According to r²SCAN on r²SCAN+rVV10 geometries, an S atom (in OS; bonded to O, and to Si of the surface) of reacted SOCl2 (split into OS (on Si) and 2 × Cl (on Si)) on bare Si(100) slab with p(2×2) dimer buckling (coverage 0.85 per nm²) (remark: other products may be lower) has a ground-state Bader charge of S of -0.09 e.

According to HSE06, F_O in a-InGaZnO4 (cooling rate 3 K/ps) (at an O site originally bonded to Ga at 1.84 Å, Ga at 1.86 Å, In at 2.20 Å) (remark: a learned potential made the glass; not checked against measurements; one site in one model) has a V_O filling energy per ½F2 (charge 0 vacant, +1 occupied, εF at the CBM, negative if energy is released) of -4.10 eV and a V_O filling energy per ½F2 (charge +2 vacant, +1 occupied, εF at the CBM, negative if energy is released) of -5.94 eV.